Simulation summary

Cu3Si2 (No. 166) by r2SCAN+D4 -> ΔHf 0.10 eV atom⁻¹
SrLiSn (No. 187) by r2SCAN meta-GGA -> a 5.068 angstrom, lattice parameter c 3.844 angstrom, density 4.143 g/cm3, avg. NN distance rNN 3.117 angstrom, mean Li–neighbor distance (3 nearest neighbors) 2.926 angstrom
(110)-oriented Pd5Zn4Al surface (No. 123), 6.6 Å film by HSE12s (remark: doubtful: it includes the strain energy of another functional's geometry) -> surface energy 1.22 J/m²
(100)-oriented ordered In0.6Al0.4P0.4As0.6 surface (No. 44), 4.1 Å film by PET-OMat-S+D3(BJ) (machine-learned potential) -> surface energy 0.69 J/m²
(010)-oriented ordered Mg0.5Cd0.25Zn0.25S surface (No. 8), 9.9 Å film by HSE06 hybrid DFT -> valence band maximum below the vacuum level 6.90 eV
potassium tantalate (KTaO3) (No. 12) by HSE06 hybrid DFT -> a 10.61 angstrom, cell length b 3.822 angstrom, lattice parameter c 7.609 angstrom
(10-10)-oriented Sc3NiAl5 surface (No. 189), 17.3 Å film by r2SCAN meta-GGA -> avg. NN distance rNN 2.621 angstrom, slab thickness d between the centres of the outermost atoms 15.98 angstrom, smallest interatomic separation 2.527 angstrom
CuAl2-type dichromium boride by AM05 -> D(E) averaged from about 0.4 eV below to about 0.4 eV above EF 0.842 states/eV per atom